Calculated properties

Bi2STe2, two-dimensional crystal by PBE+D3(BJ) -> ionization potential 5.37 eV
TaS2 (tantalum(IV) sulfide), two-dimensional crystal by r2SCAN+rVV10 -> E_vac − E_F 5.13 eV